Calculated properties

Crystal & Space group & Case & Functional & Conduction band minimum below the vacuum level [eV] \\
\hline
Cd3ZnSe4 & P-43m & (100) surface, ending in half a plane of Cd over 2 Se, from the bulk band edges & r2SCAN+rVV10 & 4.45 \\